Computed values

## Pt(111), with a quarter layer of O in fcc hollows (2×2), reaction Ru(dmbd)(CO)3 → C9H9O3Ru* + H* (dissociative adsorption; dmbd = 2,3-dimethylbutadiene), 1.07 nm² cell
RPBE//r2SCAN+rVV10 results
remark: not checked against measurements
adsorption energy before reaction (negative if bound): 0.91 eV

## clean Si(111)-2×2 with adatoms, reaction SiH3Cl(g) → SiH2Cl* + H* (dissociative adsorption; SiH2Cl goes to the Si rest atom and H to the Si adatom) at an adatom and the nearest rest atom (bare Si and bare Si), 1.54 nm² cell
HSE06-D3(BJ)//r2SCAN+rVV10 results
remark: not checked against measurements
adsorption energy before reaction (negative if bound): -0.48 eV
reaction energy (from the separated reactants to the product): -2.25 eV

## hydroxylated α-cristobalite SiO₂(101) (4.9 OH/nm², single silanols), etch step (*O)Si(CH3)3 + H2O(g) → *OH + Si(CH3)3(OH)(g) (H2O breaking the last Si-O back bond), 1.63 nm² cell
RPBE//r2SCAN+rVV10 results
remark: not checked against measurements
adsorption energy before reaction (negative if bound): -0.13 eV
reaction energy (from the separated reactants to the separated products): 0.06 eV
reaction energy (from the separated reactants to the adsorbed products, before desorption): -0.30 eV
desorption energy of the gaseous product: 0.36 eV

## pristine SrO-terminated (001) facet of SrTiO₃ in its tetragonal phase, etch step CF3I(g) → CF3 (on 1 O and 2 Sr) + I (on 2 Sr) (CF3I breaking its C-I bond), 1.21 nm² cell
r2SCAN+rVV10 results
remark: not checked against measurements
adsorption energy before reaction (negative if bound): -0.95 eV
reaction energy (from the separated reactants to the product): -3.68 eV

## Ru(0001), with a quarter layer of O in hcp hollows (2×2), etch step *Ru + *OH + HBr(g) → *Ru-Br + H2O(g) (HBr turning OH into H2O; once the site has reacted with 1 HBr), 1.01 nm² cell
r2SCAN+rVV10 results
remark: not checked against measurements; the reference surface relaxed to a lower form
adsorption energy before reaction (negative if bound): -0.34 eV
reaction energy (from the separated reactants to the separated products, at the best site found): -1.66 eV
reaction energy (from the separated reactants to the adsorbed products, before desorption): -1.77 eV

## otherwise H-covered 4H-SiC(000-1) with bilayer steps, reaction SiCl3CH3(g) → SiCl2CH3* + Cl* (dissociative adsorption; SiCl2CH3 goes to the C atom and Cl to the Si atom) at an atom of a step's edge and a top atom bonded to it (bare Si and bare C), 2.62 nm² cell
ωB97M-V//r2SCAN+rVV10 results
remark: not checked against measurements
adsorption energy before reaction (negative if bound): -0.65 eV
reaction energy (from the separated reactants to the product): -3.49 eV

## H-covered Ge(111), reaction SiH2Cl2(g) + H* → SiHCl2* + H2(g) (exchange with a surface group; the two bonds swap partners) at a surface Ge atom, 1.25 nm² cell
RPBE//r2SCAN+rVV10 results
remark: not checked against measurements
adsorption energy before reaction (negative if bound): 0.22 eV
reaction energy (from the separated reactants to the separated products): 0.09 eV
reaction energy (from the separated reactants to the adsorbed products, before desorption): 0.10 eV
desorption energy of the gaseous product: -0.01 eV

## Si₀.₅Ge₀.₅(100)-(2×1), with one H on each dimer atom, etch step (*Ge)2(*SiH)GeH + CF3(g) → (*Ge)2(*SiH)Ge• + CHF3(g) (CF3• taking H), 1.22 nm² cell
rev-vdW-DF2//r2SCAN+rVV10 results
remark: not checked against measurements; one random arrangement of the alloy
adsorption energy before reaction (negative if bound): -0.14 eV
reaction energy (from the separated reactants to the separated products): -1.59 eV
reaction energy (from the separated reactants to the adsorbed products, before desorption): -1.73 eV
desorption energy of the gaseous product: 0.15 eV

## GaN (0001) surface, 2×2, Ga adatoms, otherwise adsorbate-free, reaction AlCl3(g) → AlCl2* + Cl* (dissociative adsorption; AlCl2 goes to the Ga adatom and Cl to the Ga rest atom) at an adatom and the nearest rest atom (bare Ga and bare Ga), 1.05 nm² cell
rev-vdW-DF2//r2SCAN+rVV10 results
remark: not checked against measurements
adsorption energy before reaction (negative if bound): -2.19 eV

## otherwise H-terminated GaN(0001) with one In atom substituted at the nearest equivalent top-layer site not bonded to the reaction site, reaction NH3(g) + CH3* → NH2* + CH4(g) (exchange with a surface group; the molecule's H atom bonds to the surface group's C atom, and the rest of the molecule stays on the surface) at a surface Ga atom, H on three top atoms in four, a neighbouring Ga bears H, 1.05 nm² cell
HSE06-D3(BJ)//r2SCAN+rVV10 results
remark: not checked against measurements
adsorption energy before reaction (negative if bound): -1.93 eV
reaction energy (from the separated reactants to the separated products): -0.71 eV
reaction energy (from the separated reactants to the adsorbed products, before desorption): -0.62 eV

## In₂O₃ (bixbyite), (111) surface, no adsorbates, ligand transfer O* + SiF4 → O-SiF3* + F*, which hands F to a top In atom (originally bonded to 5 O), 1.78 nm² cell
rev-vdW-DF2//r2SCAN+rVV10 results
remark: not checked against measurements
adsorption energy before reaction (negative if bound): -0.86 eV

## fluorinated α-Al2O3(0001), with 15.3 F per nm², ligand transfer F* + SiCl3(CH3) → Cl* + SiFCl2(CH3), which hands Cl to a top Al atom (originally bonded to 3 O and 3 F), 1.37 nm² cell
RPBE//r2SCAN+rVV10 results
remark: not checked against measurements
adsorption energy before reaction (negative if bound): 0.18 eV
reaction energy (from the separated reactants to the separated products, in the surface's lowest form found): 0.85 eV

## F-terminated wurtzite ZnO(101̄0) with 11.9 F/nm², etch step *ZnF2 + HF(g) → *ZnF2-F + H (on 1 O) (HF splitting its H-F bond), 1.34 nm² cell
RPBE//r2SCAN+rVV10 results
remark: not checked against measurements; the surface is metastable, as it has a lower form
adsorption energy before reaction (negative if bound): 0.06 eV
reaction energy (from the separated reactants to the product): -0.41 eV

## HfF₄ (amorphous), ligand transfer F* + SiHCl(CH3)2 → Cl* + SiHF(CH3)2, which hands Cl to a top Hf atom (originally bonded to 6 F), 1.39 nm² cell
HSE06-D3(BJ)//r2SCAN+rVV10 results
remark: not checked against measurements; one site of one small amorphous model
adsorption energy before reaction (negative if bound): -0.84 eV
reaction energy (from the separated reactants to the separated products): -0.20 eV
reaction energy (from the separated reactants to the adsorbed products, before desorption): -0.99 eV
desorption energy of the gaseous product: 0.79 eV